Simulation summary

We ran r2SCAN meta-GGA on one Br atom captured by the N monovacancy in tantalum heminitride in P-31m (symmetry-distinct N site of lowest energy, 6 Br–Ta and 3 Br–N contacts) and found that its smallest ħω of the three localized Br modes in a rigid host lattice is 33 meV, its ħω_2 of Br in the frozen host (ω_1 ≤ ω_2 ≤ ω_3) is 33 meV and its energy of the highest of the three local vibrational modes of Br in a frozen host lattice is 33 meV.